Computed values

H_i in a-Ga-Zn-O (Ga:Zn = 1:1), Δμ = 0 relative to ½H2, E_F = CBM, sample 6 with 162 atoms by DFT-HSE06 (remark: a learned potential made the glass; not checked against measurements) -> formation energy of the energetically most favourable site, charge +1 -0.42 eV, formation energy of the charge -1 defect at its most stable site, with only hydrides counted in the -1 state 0.43 eV
V_O in amorphous Ga-Zn-O (Ga:Zn = 5:1 at. ratio), Δμ = 0 relative to ½O2, E_F = CBM, sample 8 with 174 atoms by DD-PBE0 (remark: a learned potential made the glass; not checked against measurements) -> formation energy of the energetically most favourable site, charge +2 4.50 eV, formation energy of the energetically most favourable site, charge 0 3.05 eV
an O vacancy in amorphous In-Ga-Zn oxide (In:Ga:Zn = 1:3:6), 154-atom sample no. 6, Fermi level at the conduction band minimum, against ½O2 by DD-PBE0 (remark: a learned potential made the glass; not checked against measurements) -> formation energy of the energetically most favourable site, charge +2 3.35 eV, formation energy of the energetically most favourable site, charge 0 2.34 eV
H_i defect in amorphous In-Ga-Zn oxide, cation ratio In:Ga:Zn = 3:1:1, Δμ = 0 relative to ½H2, E_F = CBM, sample 5 with 168 atoms by DFT-r2SCAN (remark: a learned potential made the glass; not checked against measurements) -> formation energy of the energetically most favourable site, charge +1 -1.34 eV, formation energy of the charge -1 defect at its most stable site, with only hydrides counted in the -1 state 0.90 eV
H_i defect in amorphous In-Ga-Zn oxide, cation ratio In:Ga:Zn = 2:2:1, Δμ = 0 relative to ½H2, E_F = CBM, sample 2 with 168 atoms by DD-PBE0 (remark: a learned potential made the glass; not checked against measurements) -> formation energy of the energetically most favourable site, charge +1 -0.97 eV, formation energy of the charge -1 defect at its most stable site, with only hydrides counted in the -1 state -0.18 eV, minimum E_form over sites (q = -1, hydroxyl next to 2 trapped electrons) -0.50 eV
interstitial H in amorphous In-Ga-Zn oxide (In:Ga:Zn = 1:1:4), 156-atom sample no. 3, Fermi level at the conduction band minimum, against ½H2 by DFT-r2SCAN (remark: a learned potential made the glass; not checked against measurements; the trap may ionise in a larger cell) -> minimum E_form over sites (q = -1, hydroxyl next to 2 trapped electrons) 0.73 eV
H at an interstitial site in low-density amorphous InGaZnO4, ρ = 4.75 g cm⁻³, Δμ = 0 relative to ½H2, E_F = CBM, sample 3 with 168 atoms by DFT-r2SCAN (remark: a learned potential made the glass; not checked against measurements; includes a lasting rearrangement of the glass) -> minimum E_form over sites (q = -1, hydroxyl next to 2 trapped electrons) -0.04 eV
H_i in a-In-Zn-O (In:Zn = 1:3), Δμ = 0 relative to ½H2, E_F = CBM, sample 2 with 153 atoms by DFT-r2SCAN (remark: a learned potential made the glass; not checked against measurements) -> formation energy of the energetically most favourable site, charge +1 -1.58 eV, formation energy of the charge -1 defect at its most stable site, with only hydrides counted in the -1 state 1.19 eV